GaI4K2Tl in P2/m, No. 10 by HSE06 => calculated band gap 3.58 eV
K4N2O5 in Ccce, No. 68 by HSE06 => calculated least direct gap 1.48 eV, calculated band gap with spin-orbit coupling 1.48 eV, calculated least direct gap with spin-orbit coupling 1.48 eV
CsF4RbSr in I4mm, No. 107 by r2SCAN => energy above hull 47 meV/atom, cohesive energy 4.37 eV/atom, density 3.92 g/cm³
MnO8Pd3 in R-3m, No. 166 by r2SCAN => nearest neighbours (Mn–O) 1.90 Å, nearest neighbours (Pd–O) 2.01 Å
MgRh3Sc4 in P4/mmm, No. 123 by r2SCAN => states at the Fermi level per eV per atom of its element (Sc 3d) 0.67, states at the Fermi level per eV per atom of its element (Rh 4d) 0.43
BaCrF7 in P21/c, No. 14 by r2SCAN+U => log moment slope with log volume 0.05, hydrostatic bulk modulus 34.5 GPa
Br2Mn4O7SiTe in P21/m, No. 11 by r2SCAN+U+rVV10 => shear modulus 20.8 GPa, Young's modulus 56.4 GPa, Poisson ratio 0.36, density 4.71 g/cm³, hydrostatic bulk modulus 58.9 GPa, universal anisotropy index 2.6
La2TiIr3Ge4 in P-4m2 by r2SCAN => mean Bader charge (La) 1.60 e, mean Bader charge (Ti) 1.31 e, mean Bader charge (Ir) -1.33 e, mean Bader charge (Ge) -0.13 e
B2Ir5Mg2Mo in P4/mbm, No. 127 by r2SCAN => electrons per atom (filled shells, Mo 4d) 5.1, band centre from the Fermi level (filled shells, Mo 4d) -3.48 eV, electrons per atom (filled shells, Ir 5d) 8.0, band centre from the Fermi level (filled shells, Ir 5d) -3.68 eV, electrons per atom (filled shells, B 2p) 2.7, band centre from the Fermi level (filled shells, B 2p) -5.63 eV
MnO4SnZn in P4122, No. 91 by r2SCAN+U => hole mass (along c) 27 m_e
CeCs4F12Na3 in Im-3m, No. 229 by r2SCAN => mean Bader basin volume (Cs) 33.4 Å³, mean Bader basin volume (Na) 8.1 Å³, mean Bader basin volume (Ce) 14.9 Å³, mean Bader basin volume (F) 16.7 Å³
SrLa14Mg in P4/mmm by r2SCAN => states at the Fermi level per eV per atom of its element (Sr 4d) 0.64, states at the Fermi level per eV per atom of its element (La 5d) 1.22, states at the Fermi level per eV per atom of its element (La 4f) 0.12
Na3UF7 in Cm by r2SCAN+U => magnetisation 0.14 T
KLi2ScI6 in R3 by r2SCAN+rVV10 => energy above hull 42 meV/atom, cohesive energy 3.13 eV/atom, density 4.05 g/cm³, formation energy with spin-orbit coupling -1.402 eV/atom
AgPd6Sc5 in Immm, No. 71 by r2SCAN => reflectance (450 nm) 31 %, reflectance (550 nm) 37 %, reflectance (633 nm) 52 %, reflectance (650 nm) 57 %
Cu4S16Ti7 in R3m, No. 160 by r2SCAN => states at the Fermi level per eV per atom of its element (Cu 3d) 0.22, states at the Fermi level per eV per atom of its element (Ti 3d) 0.11, states at the Fermi level per eV per atom of its element (S 3p) 0.077